the aqueous cleavage of the Si-O bond of SiF3-OSO2OH (a cluster model of SiO2 in sulfuric acid) by HF (extra explicit waters: 3, etchant: 1 M, mechanism: associative) was studied in PBE0-D3(BJ)/SMD//B3LYP-D4 (remark: this method missed its lab check), where its G_rel of the intermediate (adduct, 25 °C, separated reactants as reference) equals -65.1 kJ/mol and its Gibbs free energy of the product complex relative to the separated reactants at 25 °C equals -63.8 kJ/mol.